Calculated properties

rev-vdW-DF2//r2SCAN+rVV10 predicts that O$_{2}$ on clean GaSb(110) (non-dissociative adsorption, θ = 0.63 nm⁻²) (remark: the same calculation in r2SCAN+rVV10 missed its lab check; a bond of the surface opens) has an E$_{ad}$ (negative values indicate attraction to the surface) of -1.64 eV. r2SCAN+rVV10 gives a gain peak (mostly the C-C stretch of CH bonded to two C and Ru; the highest in wavenumber of 3 such) in the infrared difference spectrum (after less before, reacting groups only, field normal to the surface, 20 cm-1 line width) of the step RuCp2 → C10H9Ru* + H* (RuCp2 dissociates at a C-H bond of a ring) on pristine Ru(0001) (1.0 nm² per periodic cell) (remark: not checked against measurements; the product may have lower forms) an IR intensity gain per cell, expressed as a single line of equal peak height of 1.2 km/mol. RPBE on r2SCAN geometries gives Li impurity in zirconium disilicide (No. 63) (element-rich limits at μ$_{i}$ = μ$_{i}$(pure element) or where a vacancy formation energy reaches zero, other compounds neglected) (remark: not checked against measurements) an equilibrium activation energy for diffusion by the interstitial mechanism, relative to its most stable site (Zr-rich limit) of 3.33 eV and an equilibrium activation energy for diffusion by the interstitial mechanism, relative to its most stable site (Si-rich limit) of 2.50 eV. PBEsol (partly with r2SCAN force constants) + T-matrix and Boltzmann transport predicts that W substituting for Ga in corundum-type gallium(III) oxide (+3 charge state, 1 × 10²⁰ defects per cm³, excluding scattering by free carriers, isotropic average) (remark: the same calculation in r2SCAN missed its lab check on dopants that give free carriers; the defect's scattering is probably a little low) has a lattice contribution to thermal conductivity at 300 K including boundary scattering with L$_{b}$ = 20 nm of 4.76 W/m-K, a lattice contribution to thermal conductivity at 300 K including boundary scattering with L$_{b}$ = 100 nm of 6.72 W/m-K and a lattice contribution to thermal conductivity at 300 K including boundary scattering with L$_{b}$ = 1000 nm of 9.48 W/m-K. r2SCAN+rVV10 gives the reaction AsH2C(CH3)3(g) → AsHC(CH3)3* + H* (dissociative adsorption) at two top atoms that face each other across a trough (bare Si and bare Si) on Si(110) surface with its remaining dangling bonds terminated by H (in-plane supercell area 1.25 nm²) a ZPE correction to E$_{a}$ (initial state of the path as reference) of -0.02 eV, a ZPE correction to the transition state energy, referenced to the separated reactants of 0.01 eV and a ΔZPE of reaction (separated reactants → product) of 0.02 eV. r2SCAN+rVV10 predicts that MoCl$_{5}$ on clean GaN(10$\bar{1}$0) (non-dissociative adsorption, θ = 1.01 nm⁻²) (remark: partly dissociated, with a bond stretched by over 18%; at best metastable, as a reacted form is lower in r2SCAN+rVV10) has a total Bader charge summed over the adsorbate atoms, net of nuclear charge of -0.84 e, a shift in the local vacuum level above the surface upon adsorption of 0.97 eV and a modulus of the adsorbate's Hirshfeld-projected spin magnetic moment of 1.78 μB. DD-RSH-CAM gives Mg on Al's site in InAlP2 (P-4m2) (remark: may be too deep; this method missed its lab check) an acceptor level (-1/0) above E$_{v}$ of 0.27 eV and an acceptor level (-1/0) below E$_{c}$ of 2.11 eV. r2SCAN on r2SCAN+rVV10 geometries predicts that a surface Ge atom (bonded to Si and 2 Ge, and to C of the adsorbate; 0.5 Å below the adsorbate-free surface's top heavy atom) beside intact adsorbed C2H4 on pristine Si$_{0.5}$Ge$_{0.5}$(100) with buckled dimers in a p(2×2) arrangement (adsorbed at a surface density of 0.82 × 10¹⁴ per cm²) (remark: one random arrangement of the alloy) has a Bader charge on Ge in the ground state of 0.23 e and a q$_{Bader}$(Ge) with the core hole (hole charge included) of -0.17 e. HSE06 on r2SCAN geometries predicts that GaN (P63mc) with Cl on 2.78% of the N sites (1.2×10²¹ cm⁻³) (periodic array of neutral dopants, at the undoped r2SCAN lattice, no spin-orbit coupling) (remark: not checked against measurements; the Fermi level is uncertain) has an E$_{F}$ − E$_{C}$ of 1.826 eV. HSE06 gives a defect pair of a substitutional Mg impurity and a substitutional Si impurity in cubic diamond (carbon) (charge +1, spin 1/2, about Cs symmetry, nucleus: C with 3 C at 1.47 to 1.62 Å and 1 Mg at 1.85 Å, with the most spin) (remark: probably depends on the cell's size) a ¹³C hyperfine A-tensor eigenvalue closest to zero of 18.1 MHz, an intermediate-magnitude principal value of the ¹³C hyperfine tensor of 18.7 MHz, a ¹³C hyperfine principal value A$_{zz}$ (largest in magnitude) of 113 MHz and a core polarisation term of the ¹³C isotropic HFCC of -36.9 MHz. HSE06 ΔSCF on r2SCAN+rVV10 geometries predicts that a C atom (bonded to N and 3 C; one of 2 alike) of intact adsorbed Mo(NtBu)2(NMe2)2 on a-SiO$_{2}$ (4.1 F/nm²) (adsorbed at a surface density of 0.69 × 10¹⁴ per cm²) (remark: its lab check passed, but had no case like this; one small patch, and a learned potential made the glass; the surface is metastable, as it has a lower form) has a C 1s BE (vs. E$_{vac}$ of the adsorbate-free surface, one-point calibration to experiment) of 291.89 eV. DD-r2SCAN predicts that Y on Zr's site next to a vacancy of O in HfZrO4 (Pc) (an ordered alloy, in its lowest form at each charge) (remark: not checked against measurements) has a double donor level (+1/+2) above E$_{v}$ of 0.78 eV, a pressure coefficient of the (+2/+1) transition level relative to the valence band maximum of -4 meV/GPa and a pressure coefficient of the (+2/+1) transition level relative to the conduction band, as depth below the CBM of 18 meV/GPa. harmonic transition-state theory on optB88-vdW//rev-vdW-DF2 gives the surface step AlH$_{2}$(acac)* → AlH$_{2}$* + acac* on the Pt(111) surface (acac: acetylacetonate) (remark: the same calculation in rev-vdW-DF2 missed its lab check on barriers; a bond is so stretched that an adsorbate may be little more than its pieces; the path may rise further; only an estimate, as no saddle converged; further bonds break past the saddle) a 300 °C reverse rate constant per site at unit coverages, log10(k/s⁻¹) of 4.3. DD-r2SCAN predicts that interstitial O next to interstitial O in InGaZnO4 (P2/m) (with its cations ordered, net spin 1 μB at charge -1 and 0 μB at charge -2) (remark: one charge is never the lowest (negative U); the pair isn't bound at some charges; from an extrapolated curve; such barriers missed their lab check, and real ones can be far lower) has an E$_{b}$,p (classical, CC diagram, q = -2 before capture) of 0.55 eV. r2SCAN gives diffusion of the Ti self-interstitial along the coincidence interface of C54 TiSi2(001) with Si-terminated 3C-SiC(111) (3:7 surface cell match, 10.7° rotation, SiC strained by 1.6% and 1%, a < b < c setting) (remark: this method missed its lab check; an idealized interface) a diffusion barrier along [110] of 2.44 eV and a migration barrier in the plane, perpendicular to [110] of 2.44 eV. HSE06-D3//r2SCAN+rVV10 predicts that BCl$_{3}$ adsorbate on fluorinated MgO(111), σ(bridging F) = 13.1 nm⁻² (non-dissociative adsorption, θ = 1.09 nm⁻²) (remark: not checked against measurements) has an E$_{ad}$ (negative values indicate attraction to the surface) of -0.46 eV. LAK on r2SCAN geometries predicts that an O atom (bonded to 2 In and 3 Zn; 3.85 Å from the defect) at an O vacancy holding one H (charge +1; as H on metal; the missing O was bonded to 2 In and 2 Zn; nearest metals Zn at 1.9 Å, In at 2.2 Å, In at 2.4 Å, Zn at 2.7 Å and Zn at 3.6 Å) in amorphous indium-zinc oxide (1:5 In:Zn) (remark: such values missed their lab check; a learned potential made the glass) has a ¹⁷O C_Q of -1.01 MHz. binary-encounter-Bethe (BEB) theory on G0W0 levels//ωB97X-D3(BJ) gives gaseous AlO2 (name: aluminium dioxide) (remark: not checked against measurements) a total electron-impact ionization cross section Q$_{ion}$(100 eV) of 6.21 Å², a total electron-impact ionization cross section Q$_{ion}$(200 eV) of 5.12 Å², a total electron-impact ionization cross section Q$_{ion}$(500 eV) of 3.10 Å² and a total electron-impact ionization cross section Q$_{ion}$(1000 eV) of 1.90 Å². r2SCAN gives interstitial hydrogen near the interface of a HfO$_{2}$ layer on In-terminated InAs(001) (6.2 Å into the InAs from interface 1, the upper cation-terminated (001) face of InAs against HfO2, bonded to 1 As at charge +1, bonded to 1 In at charge -1) (remark: one site in one model; shallow levels aren't counted) a charge state stable throughout the band gap of InAs of 1 e. rev-vdW-DF2//r2SCAN+rVV10 gives the reaction O-H* + Sn(iPr)(NMe2)3 → O-Sn(iPr)(NMe2)2* + HNMe2 (first ligand exchange) on hydroxylated rutile SnO$_{2}$(110) (4.7 terminal OH nm⁻², 4.7 bridging OH nm⁻²) (in-plane supercell area 1.29 nm²) (remark: r2SCAN+rVV10 missed its lab check on barriers; a barrierless path may exist; a lower path may exist; other bonds change too; sensitive to the slab's thickness) an energy barrier of the reverse surface reaction, from adsorbed products of 0.47 eV and an overall energy barrier including desorption (largest rise from any state to a later one) of 0.49 eV. DD-PBE0 on HSE06 geometries gives a defect pair of F substituting for O and Zr substituting for Y in bixbyite yttria (charge +1, spin 1/2, on the Y site with 6 O at a mean 2.28 Å, about C1 symmetry, nucleus: Y with 6 O at 2.25 to 2.34 Å, 3.48 Å from the atom with the most spin) (remark: hardly checked against measurements for such a metal; the isotropic part lacks core polarization) an isotropic hyperfine constant a of yttrium-89 of -7.29 MHz and an A$_{dip}$(⁸⁹Y) (A∥ = A$_{iso}$ + 2A_dip) of -0.32 MHz. HSE06 ΔSCF on r2SCAN+rVV10 geometries gives a Cl atom (bonded to Zr; accepting an H bond from O; one of 4 alike) of intact adsorbed ZrCl4 on AlN(0001) surface with 3/4 of the topmost Al atoms terminated by OH and the remaining 1/4 by H$_{2}$O (adsorbed at a surface density of 1.00 × 10¹⁴ per cm²) (remark: its lab check passed, but had no case like this; the slab has an unscreened polarization field; the surface is metastable, as it has a lower form; partly dissociated, with a bond stretched by over 18%; the slab's own field lowers the top's lines by roughly 0.55 eV against the substrate's; a bond of the surface opens) a Cl 2p3/2 BE (vs. E$_{vac}$ of the adsorbate-free surface, one-point calibration to experiment) of 202.72 eV. rev-vdW-DF2 gives Hf(NH$_{3}$)I$_{2}$* → Hf(NH$_{2}$)I$_{2}$* + H* on Hf/N-terminated HfN(100) (remark: this method puts whole depositions too far uphill) a reaction energy with each species adsorbed separately of -1.22 eV. r2SCAN+rVV10 gives the reaction Zn(CH3)2(g) → ZnCH3* + CH3* (dissociative adsorption) at two atoms of one trimer (bare As and bare As) on clean GaAs(111)B-(2×2) surface (in-plane supercell area 1.66 nm²) (remark: not checked against measurements) an adsorption energy of the reactant before it reacts (negative values mean binding) of -0.37 eV and an E$_{rxn}$ (product vs. separated reactants) of -0.86 eV.